Computed values

Q: What does SevenNet-l3i5 (machine-learned potential) give for a neutral vacancy on the C sublattice ($\mathrm{V_{C}}$) in Si$_{5}$C [P$\bar{3}$m1] (36-atom cell, Si-rich)?
A: The defect formation energy is 0.81 eV.